Calculated properties

Task: estimate the MGGAC result for Au_{Pd} in a sheet of GePdS3 (substituted fraction x = 1/4) (remark: doubtful).
Answer: work function Φ 5.2 eV

Q: What does SevenNet-l3i5 (machine-learned potential) give for Cu_{Au} in Au-Ag compound AuAg2 [Immm, orthorhombic] (substituted fraction x = 1/9)?
A: The energy of substitution is 0.5 eV.

Task: estimate the r²SCAN result for Ag_{Ti} in B2 CoTi [Pm-3m, cubic] (doped with 12.5% silver) (remark: doubtful).
Answer: DOS within ~0.4 eV of E_F 0.524 states/eV per atom, spin polarization around the Fermi energy 51.52 %, net spin magnetization integrated over the cell 4.797 μ_B and maximum atom-resolved spin moment 1.246 μ_B

Q: What does HSE06 give for the (100) surface of Pt4Cu5 [I4/mmm] (15.8 Å film)?
A: The theoretical bandgap energy is 0.0 eV.